Simulation summary

With transition-state theory on HSE06-D3(BJ)//r2SCAN+rVV10, we obtain for the reaction SiCl2(g) + H* → SiHCl2* (insertion in a surface bond) at a surface Si atom on H-covered Si(001)-2×1, strained by +3.0% in its plane (2.51 nm² cell) (remark: not checked against measurements) a lg(r/s⁻¹) per free surface site, gas → TS, 1 Torr, 400 °C of 2.5, a lg(r/s⁻¹) per free surface site, gas → TS, 1 Torr, 600 °C of 2.3, a lg(r/s⁻¹) per free surface site, gas → TS, 1 Torr, 800 °C of 2.3, a lg(r/s⁻¹) per free surface site, gas → TS, 1 Torr, 1000 °C of 2.3, a log10 of the rate constant in s⁻¹ from the adsorbed state at 400 °C of 6.6 and a log10 of the rate constant in s⁻¹ from the adsorbed state at 600 °C of 7.9.